Task: estimate the r2SCAN meta-GGA result for the Σ11 (113)[1-10] symmetric tilt grain boundary in L1₂ Al3Sc with Mn at the Al site (solute concentration per unit boundary area: 0.9 nm⁻²) (remark: not checked against measurements; the functionals disagree on the sign).
Answer: segregation energy relative to the equivalent site in bulk Al3Sc (negative if bound), most stable site -0.08 eV